Simulation summary

Mo adatoms on a Mo(111) slab, 1.2 nm² surface supercell / rev-vdW-DF2 (remark: lies above a mixture of thinner and denser layers in rev-vdW-DF2) / work function Φ at 11.6 nm⁻² 4.24 eV / mean Bader charge per adsorbate at 11.6 per nm² -0.12 e / work function Φ at 13.3 nm⁻² 4.24 eV / mean Bader charge per adsorbate at 13.3 per nm² -0.09 e
Ag substituting for Si at the (110) twin boundary in MnP-type NiSi, substituting for Si 1.9 Å from the boundary plane, one solute atom per 0.68 nm² / r²SCAN (remark: not checked against measurements) / ΔE_seg from a substitutional site in bulk NiSi (negative = attractive) -0.09 eV
cubic HfN (space group Fm-3m), random substitution of hafnium by molybdenum, 6% of Hf sites, equivalent to 2.9 per 100 total lattice sites / GGA-PBEsol / minimum Mo–Mo nearest-neighbor distance 3.26 Å / smallest separation between any molybdenum atom and its nearest hafnium neighbour 2.97 Å / smallest separation between any molybdenum atom and its nearest nitrogen neighbour 2.23 Å / minimum Hf–Hf nearest-neighbor distance 3.06 Å / smallest separation between any hafnium atom and its nearest nitrogen neighbour 2.16 Å / minimum N–N nearest-neighbor distance 3.05 Å
(2×1)-reconstructed Ge(100) surface with each dimer atom capped by a single H, etch step (*Ge)2(*GeH)GeH + CF2(g) → (*Ge)(*GeH)GeH-CF2-*Ge (CF2 inserting into the Ge-Ge back bond), 1.28 nm² supercell / HSE06-D3(BJ)//r2SCAN+rVV10 with a ωB97M-V cluster correction (remark: r2SCAN+rVV10 missed its lab check on barriers) / activation energy from the adsorbed state 0.96 eV / energy of the transition state with respect to the infinitely separated reactants 0.77 eV / reverse barrier height 2.07 eV / effective activation energy Ea,eff (greatest rise from any state to any later state) 0.96 eV
bare W(110), one impact of a neutral 25 eV F atom, incident along the normal, on a line that passes 0.87 Å from W at the top and 0.84 Å from W 2.1 Å below the top, slab at 0 K, depths below the host's highest atom, negative above it / r2SCAN molecular dynamics (remark: one trajectory, not a mean) / kinetic energy (KE) of the bombarding particle after 21.4 fs 19.68 eV / kinetic energy (KE) of the bombarding particle after 26.1 fs 16.49 eV / kinetic energy (KE) of the bombarding particle after 34.9 fs 22.43 eV / kinetic energy (KE) of the bombarding particle after 39.1 fs 21.71 eV / kinetic energy (KE) of the bombarding particle after 43.3 fs 21.07 eV / kinetic energy (KE) of the bombarding particle after 52.1 fs 19.62 eV
gas-phase dissociation IrCp(PF3) → IrCp + PF3 / PBE0-D3(BJ)//ωB97X-D3(BJ) (remark: not checked against measurements; a ground state's spin is unsure) / bond dissociation energy at 0 K 2.95 eV
polar orthorhombic (space group No. 29) Hf0.5Zr0.5O2 co-substituted with Gd (6.25% of cation sites) and Sc (6.25% of cation sites) plus compensating O-site vacancies (3.12% of O sites), zero external stress, one Hf14Zr14Gd2Sc2O62 SQS supercell, one domain, index 1 for the long axis and 3 for the polar axis, pointing along P relative to fluorite / r2SCAN+rVV10 (remark: the polar phase is strongly distorted; functionals disagree widely) / e33^clamped-ion 0.44 C/m2 / piezoelectric tensor component e33, internal-displacement contribution -0.41 C/m2
alpha-quartz SiO2 (space group P3221), Cr on Si's site, charge -1, spin 3/2, about C2 symmetry, nucleus: O with 1 Si at 1.57 Å and 1 Cr at 1.85 Å, 1.85 Å from the atom with the most spin, mean of 2 alike / HSE / Fermi contact hyperfine coupling a_iso of ¹⁷O -8.50 MHz / oxygen-17 anisotropic hyperfine constant b, defined by A∥ = a + 2b -2.12 MHz / e²qQ/h for ¹⁷O -3.01 MHz / EFG asymmetry parameter η 0.58 / Voronoi atomic spin population ρ 0.057 electrons / atomic s spin population ρs (PAW sphere) 0.003 electrons
the gas-phase reaction Ti(NMe2)3(OtBu) → Ti(NMe2)2(OtBu) + NMe2 / a collision-limit estimate on ωB97M(2)//PBE0-D3(BJ) (remark: not checked against measurements) / upper limit of log10 k∞ (k∞ in s⁻¹) at 200 °C -16.5 / upper limit of log10 k∞ (k∞ in s⁻¹) at 300 °C -10.1 / upper limit of log10 k∞ (k∞ in s⁻¹) at 400 °C -5.6
isolated neutral Ne–Te atom pair, lowest electronic state found, head-on collision, vs. center-of-mass energy / scalar-relativistic CCSD(T) (remark: not checked against measurements) / closest-approach distance at 1 eV 2.286 Å / closest-approach distance at 3 eV 1.864 Å / closest-approach distance at 10 eV 1.497 Å / closest-approach distance at 30 eV 1.235 Å / closest-approach distance at 100 eV 0.976 Å / closest-approach distance at 300 eV 0.739 Å
Al2O3/Al0.25Ga0.75N(0001) stack, N atom (bonded to 3 Al at 1.77 to 1.82 Å; 0.2 Å from the defect's centre; 1.0 Å into the amorphous Al2O3 from the interface at the N face (000-1) of Al0.25Ga0.75N) at an O vacancy (charge 0; 1.1 Å into the amorphous Al2O3 from the interface at the N face (000-1) of Al0.25Ga0.75N) in a stack / PBEsol ΔSCF on HSE06 geometries (remark: atoms' shifts narrowly missed their lab check; one small model of the interface; the glass has partly ordered; atoms move off their sites) / N 1s core-level shift relative to the same atom in the defect-free structure -1.31 eV / initial-state contribution to the N 1s core-level shift relative to the same atom without the defect -1.75 eV / final-state contribution to the N 1s core-level shift relative to the same atom without the defect 0.44 eV
crystalline InGaZnO4 (R3m) at a substitutional Nb doping level of 1.4×10²¹/cm³ (Ga-site fraction 11.1%), periodically doped crystal, Ga and Zn segregated by layer, neutral dopants in a Cs configuration, cell held at the pristine r2SCAN size and shape, no spin-orbit interaction / HSE06 on r2SCAN geometries (remark: not checked against measurements; another form is close in energy, and other methods may prefer it) / mean energy of the majority-spin Nb d level in the conduction band (above the valence band edge) 5.39 eV / bottom of the majority-spin Nb d level in the conduction band (above the valence band edge) 5.12 eV / top of the majority-spin Nb d level in the conduction band (above the valence band edge) 5.70 eV / filling of the majority-spin Nb d level in the conduction band 0.0 % / share on Nb of the majority-spin Nb d level in the conduction band 61 %